Calculated properties

According to r2SCAN+rVV10, the reaction HfCp(NMe2)3 → C11H22HfN3* + H* (by C-H scission; HfCp(NMe2)3 = (cyclopentadienyl)tris(dimethylamido)hafnium) at a full inhibitor layer of methanesulfonic acid (bound by MeSO3H → CH3SO3* + ½ H2; 6.1 per nm²) on clean (110) facet of W (A = 1.48 nm² per cell) (remark: an inhibitor lifts off the surface, over an unknown barrier; an unconfirmed saddle; includes a rearrangement of the surface; the inhibitors move aside, over an unknown barrier) has a Bader charge of the reacting C atom at the transition state of 0.60 e and a Bader charge of the reacting H atom at the transition state of -0.27 e. According to r2SCAN+rVV10, the reaction Ru(dmbd)(CO)3 → Ru(dmbd)(CO)2* + CO* (Ru(dmbd)(CO)3 = tricarbonyl(2,3-dimethylbutadiene)ruthenium) at a full inhibitor layer of ethanol (bound by EtOH → C2H5O* + ½ H2; 5.7 per nm²), less one molecule per cell, on clean (0001) facet of Ru (A = 1.57 nm² per cell) (remark: the inhibitors move aside, over an unknown barrier) has a Bader charge of the reacting C atom at the transition state of 0.70 e. According to r2SCAN+rVV10, the reaction OMe* → H2C=O* + H* (ligand's decomposition on a metal; following MeOH → OMe* + H) on unpassivated Mo(110) surface (A = 1.12 nm² per surface cell) has a Bader charge of the reacting C atom at the transition state of 0.38 e, a Bader charge of the reacting O atom at the transition state of -1.20 e and a Bader charge of the reacting H atom at the transition state of -0.18 e.